Simulation summary

DyRh4B4 [P42/nmc] by r²SCAN -> average atomic basin volume of dysprosium from Bader analysis 14.2 Å3, average atomic basin volume of rhodium from Bader analysis 14.7 Å3, average atomic basin volume of boron from Bader analysis 7.8 Å3
BaCuH3 [Cmc21, no. 36] by r²SCAN -> average atomic basin volume of barium from Bader analysis 27.2 Å3, average atomic basin volume of copper from Bader analysis 16.1 Å3, average atomic basin volume of hydrogen from Bader analysis 9.2 Å3
Mn5W(PO4)6 [P1] by r²SCAN+U -> average atomic basin volume of manganese from Bader analysis 9.9 Å3, average atomic basin volume of tungsten from Bader analysis 8.5 Å3, average atomic basin volume of phosphorus from Bader analysis 2.9 Å3, average atomic basin volume of oxygen from Bader analysis 15.6 Å3
O9Sc4Sr3 [R3, no. 146] by r²SCAN -> average atomic basin volume of strontium from Bader analysis 17.4 Å3, average atomic basin volume of scandium from Bader analysis 8.6 Å3, average atomic basin volume of oxygen from Bader analysis 14.7 Å3